First-principles data

Crystal	Space group	System	Functional	Remark	E<sub>form</sub> [eV]
Zr<sub>6</sub>IrSb<sub>2</sub>	P31m	neutral Sb vacancy, 27-site supercell, all Δμ = 0 relative to the elemental phases	HSE06	doubtful: it includes the strain energy of another functional's geometry	4.9
ordered Hf<sub>0.5</sub>Zr<sub>0.5</sub>SSe	P2<sub>1</sub>/m	neutral Se on the Hf site, 24-site supercell, all Δμ = 0 relative to the elemental phases	PET-OMat-S (machine-learned potential)	doubtful: it includes the strain energy of another functional's geometry	5.4
Ti<sub>3</sub>Cr<sub>2</sub>C<sub>2</sub>N<sub>3</sub>	R-3m	neutral Ti vacancy (next to 3 C and 3 N), 40-site supercell, all Δμ = 0 relative to the elemental phases	PBEsol	-	5.1
Ba<sub>4</sub>CaInAl<sub>5</sub>	P-6m2	neutral Ba vacancy (14-fold site), 44-site supercell, all Δμ = 0 relative to the elemental phases	r²SCAN	-	1.7
ordered Hg<sub>0.4</sub>Zn<sub>0.6</sub>Te	Cm	neutral native Te interstitial, 30-site supercell, all Δμ = 0 relative to the elemental phases	PBEsol	-	1.8
ordered W<sub>0.25</sub>Mo<sub>0.75</sub>S<sub>0.5</sub>Te<sub>1.5</sub>	Cm	neutral Te vacancy (site 1 of 6), 24-site supercell, all Δμ = 0 relative to the elemental phases	rVV10	-	2.2
Sr<sub>2</sub>MgS<sub>3</sub>	P-3m1	neutral S vacancy (next to 3 Mg and 3 Sr), 24-site supercell, all Δμ = 0 relative to the elemental phases	BLYP	doubtful: it includes the strain energy of another functional's geometry	4.6
Y<sub>3</sub>ScIn<sub>4</sub>	P4/mmm	neutral Y vacancy (14-fold site), 32-site supercell, all Δμ = 0 relative to the elemental phases	r²SCAN	-	1.5